DFT results

According to r²SCAN+U, monoclinic K3Cr2O4F4 (C2) has a volume per atom of 18.2 A^3/atom.
At the DFT (r2SCAN) level, tetragonal Cu2Pd4ThO8 (I4/mmm) shows a ρ_calc of 6.84 g/cm³, a formation energy ΔEcp relative to the most competing phases of 72 meV/atom and an atomization energy per atom of 4.83 eV per atom.
At the DFT (r2SCAN) level, Sc7As9 (Fm-3m) shows a magnetization M of 0.00 μB per atom.
According to DFT (r2SCAN), rhombohedral LiGdS2 (R-3m) has a bulk modulus K of 49 GPa.
According to DFT (r2SCAN), orthorhombic CeYB8 (Cmmm) has a formation enthalpy of -0.66 eV per atom.
At the LAK level, LiBeP (P63mc) shows a magnetization M of 0.00 μB per atom.
At the r²SCAN+U level, triclinic Rb2CuTi2F12 (P-1) shows a volume per atom of 14.8 A^3/atom.
At the r²SCAN+U+rVV10 level, CoNbCl6 (P1) (remark: the magnetic order is undecided) shows a maximum local magnetic moment of 2.64 μ_B, a saturation magnetization of 0.12 T and an energetic preference for ferromagnetism over the lowest-lying alternative ordering of 1 meV per magnetic atom.
According to DFT (r2SCAN), orthorhombic Mn2SnSe4 (Cmmm) has a volume per atom of 23.1 A^3/atom.
According to hybrid DFT (HSE06), RhSBr (Pmmn) has a calculated Eg of 0.77 eV.
According to DFT (r2SCAN), SrPd2Tl (R-3m) (no spin) has a formation enthalpy of -0.53 eV per atom.
According to r²SCAN+U, monoclinic AgMnF4 (P2_1/c) has a formation enthalpy of -2.28 eV per atom.
At the DFT (r2SCAN) level, cubic NiAl2 (Fm-3m) shows a volume per atom of 14.9 A^3/atom.
At the DFT (PBEsol) level, cubic LiH (Fm-3m) shows a ρ_calc of 0.84 g/cm³. As measured, it has a density of 0.776 g/cm³ (single crystal, 293 K, natural Li, flotation).
At the r²SCAN+U level, NiFeVO4 (Pnma) shows a magnetization M of 0.00 μB per atom. As measured, NiFeVO4 (spinel, Fd-3m) has a saturation moment per atom of 0.1 μB.
At the spin-polarised G₀W₀@HSE06 (with PBEsol+U's spin-orbit coupling added) level, ilmenite-type CoMnO3 (start: HSE06) shows a G0W0(HSE06) quasiparticle gap including SOC of 2.36 eV, a CBM spin splitting (G0W0+SOC, HSE06 starting point) of 0.50 eV and an energy of the lowest unoccupied d state above the CBM (G0W0 on HSE06, with SOC) of 0.00 eV.
According to DFT (r2SCAN), hexagonal V2W2GeC3 (P-6m2) has a volume per atom of 11.1 A^3/atom.
According to DFT (r2SCAN), AgGaI4 (P-42c) has a volume per atom of 41.9 A^3/atom.
At the DFT (r2SCAN) level, rhombohedral NaAlS2 (R-3m) shows a calculated Eg of 3.12 eV.
At the DFT (r2SCAN) level, Mg2Pd3PtCu2 (I-4m2) shows a formation enthalpy of -0.50 eV per atom.
At the r²SCAN+rVV10 level, orthorhombic KBaBi (Pnma) shows a volume per atom of 42.1 A^3/atom.
According to r²SCAN+U, tetragonal LiNiF4 (I4_1md) has a magnetization M of 0.17 μB per atom.
At the DFT (r2SCAN) level, orthorhombic Ti2VSi6 (Cmcm) shows a magnetization M of 0.00 μB per atom.
According to DFT (r2SCAN), rhombohedral Co3MnS8 (R-3) has a magnetization M of 0.67 μB per atom.
According to DFT (r2SCAN), orthorhombic NaV2O4 (Cmcm) has a magnetization M of 0.00 μB per atom.
According to r²SCAN+rVV10, CsPaS3 (P63/mmc) has a magnetization M of 0.00 μB per atom.
At the DFT (r2SCAN) level, orthorhombic PaTaN3 (Pnma) shows a ρ_calc of 12.81 g/cm³, a formation energy ΔEcp relative to the most competing phases of 160 meV/atom, an atomization energy per atom of 7.22 eV per atom and a D(EF) of 0.28 per eV per atom.
At the r²SCAN+U level, monoclinic NbMo2O8 (Cm) shows a maximum local magnetic moment of 0.33 μ_B, a saturation magnetization of 0.00 T and an energetic preference for ferromagnetism over the lowest-lying alternative ordering of -108 meV per magnetic atom.
According to hybrid DFT (HSE06), tetragonal CsAuBrCl2 (I4/mmm) has a calculated Eg of 1.09 eV.
According to r²SCAN+rVV10, monoclinic TlIrTeBr2 (C2/m) has a formation enthalpy of -0.54 eV per atom.
At the HSE06+D3 level, orthorhombic Na2AuO2 (Ibam) shows a maximum local magnetic moment of 0.18 μ_B, a saturation magnetization of 0.00 T and an energetic preference for ferromagnetism over the lowest-lying alternative ordering of -1 meV per magnetic atom.
At the DFT (r2SCAN) level, orthorhombic Rb2MnAs2 (Ibam) shows a magnetization μ_0M (r2SCAN) of 0.21 T.